Calculated properties

PBEsol on rescaled r2SCAN geometries gives a freestanding 0.61-nm-thick (110)-oriented thin film of NiAl (Pm-3m, no. 221) (slab of 3 atomic layers, ordered F adlayer (8.6 atoms/nm²) on the top surface) (remark: this method missed its lab check on elements' work functions) an average work function of the top and bottom surfaces of 5.00 eV.
PBE0-D3(BJ)//ωB97X-D3(BJ) gives gaseous GeH3F (name: fluorogermane) (remark: not checked against measurements; the ion is at best metastable) an adiabatic electron affinity EA_ad of -0.33 eV and a vertical electron detachment energy of the anion of 1.50 eV.
LDA predicts that B-substituted wurtzite GaN (4.17% cation-site substitution) ((0001) film, equibiaxial strain -3%, one SQS realization, cell contents Ga46B2N48) (remark: not checked against measurements) has a unit-cell edge length a of 3.033 Å and a cell length c of 5.176 Å.
r2SCAN-D4/SMD//B3LYP-D4 with no outer waters predicts that the aqueous-phase complexation reaction TaO(OH)3(H2O)2 + C2H2O4 ⇌ Ta(C2O4)(OH)3(H2O) + 2 H2O (ligand, in any protonation state: oxalate) (remark: not checked against measurements, and ωB97M-V/SMD's mean absolute error on binding constants is 8.1 log units) has a log K_eq at 25 °C of 13.2.
r2SCAN with semicore states gives an O atom (bonded to 1 In, 2 Ga and 1 Zn at 1.82 to 2.26 Å) in amorphous In-Ga-Zn oxide (In:Ga:Zn = 3:1:2) (defect-free, quenched sample 2) (remark: such values missed their lab check; a learned potential made the glass) a ¹⁷O quadrupolar coupling constant C_Q of -2.99 MHz.
LAK + Boltzmann transport with a constant mean free path predicts that LaNi2In (Pmma, no. 51) (relaxed using the r2SCAN functional, b the shortest axis and c the longest) (remark: the same calculation in r2SCAN missed its lab check) has an ordinary Hall coefficient for B ∥ a and ω_cτ ≪ 1 at 295 K (R_H < 0 for electrons) of 1.52 ×10⁻¹⁰ m³/C, an ordinary Hall coefficient R_0 at 295 K in a weak field parallel to b (negative for electron-like carriers) of -1.97 ×10⁻¹⁰ m³/C, an ordinary weak-field Hall coefficient at 295 K with the field along the c axis (negative for electron-like carriers) of -0.283 ×10⁻¹⁰ m³/C and an ordinary R_H at 295 K (low-field limit, directional average, negative if electron-like) of -0.244 ×10⁻¹⁰ m³/C.
rev-vdW-DF2 gives an adatom of oxygen on the Al3Ta(110) surface terminated by aluminum atoms (3 O* per cell, areal density 4.3 nm⁻², weakest-binding O at its minimum-energy site, other O* staying adsorbed) an O z-coordinate relative to the top atoms of the clean slab (positive towards vacuum) of 0.68 Å, a nearest-neighbor O–Al distance of 1.79 Å, a minimum separation between this O and the remaining O adatoms of 2.78 Å and a net Bader charge of O of -1.72 e.
rev-vdW-DF2 gives the reaction SiBrCl* → SiBr* + Cl* on Si/Ti-terminated C54-TiSi2(131) (axes a < b < c) a stretched Cl-Si bond length in the TS geometry (bond breaking) of 2.52 Å, a ν_imag of the transition state (magnitude, slab frozen) of 37 cm⁻¹, a net adsorbate charge at the transition state from Bader analysis of -0.84 e and an E_ZPE(TS) − E_ZPE(IS) of 0.00 eV.
HSE06 on r2SCAN geometries gives an O atom (bonded to 2 In and 1 Ga; 3.48 Å from the defect) at interstitial H (charge -1; as a hydroxyl; nearest metals In at 2.6 Å, In at 2.8 Å, Zn at 2.8 Å, In at 2.9 Å and Zn at 3.0 Å) in amorphous In-Ga-Zn oxide (In:Ga:Zn = 4:2:3) (remark: such values missed their lab check; a learned potential made the glass; it may ionize in a larger cell; metals trap two of the electrons, and in HSE06 such forms are almost never as stable as charge +1) a ¹⁷O quadrupolar coupling constant C_Q of 5.03 MHz.
r2SCAN+rVV10 gives a shorted capacitor of tetragonal (P4mm) PbZr0.5Ti0.5O3 (001) between SrO-ended SrNbO3(001) electrodes (17 cation planes thick, ending in (Zr,Ti)O2, ordered alloy, cubic perovskite SrNbO3 strained to fit the film, abrupt single-domain model) (remark: the same calculation in HSE06 missed its lab check; sensitive to the k-mesh; carriers spilled into the film in r2SCAN+rVV10, so barriers and fields reflect a pinned band edge, not the interface) an electron barrier height for polarization directed away from the interface of 0.42 eV, a conduction-band offset from the electrode Fermi level (P toward the interface) of -0.45 eV, a depth of the valence-band maximum below the electrode Fermi level (P away from the interface) of 2.39 eV and a hole injection barrier at the electrode to which the polarization points of 3.26 eV.
r²SCAN gives an O atom (bonded to 1 In, 2 Ga and 1 Zn; 3.04 Å from the defect) at interstitial H (charge +1; as a hydroxyl; nearest metals Ga at 2.4 Å, Ga at 2.4 Å, Zn at 2.4 Å, Ga at 2.7 Å and Zn at 2.9 Å) in In-Ga-Zn oxide (amorphous, 1:2:1 metal atomic ratio) (remark: such values missed their lab check; a learned potential made the glass) a ¹⁷O quadrupolar coupling constant C_Q of -1.77 MHz and an asymmetry η_Q of the quadrupole coupling tensor of 0.69.
r²SCAN gives V_O–2H complex in low-density a-InGaZnO4 (5.53 g/cm³) (at E_F = E_CBM, against ½O2 and ½H2) (remark: a learned potential made the glass; not checked against measurements) a std. dev. of formation energy over sites, q = +2 of 0.37 eV and a std. dev. of formation energy over sites, q = 0 of 0.46 eV.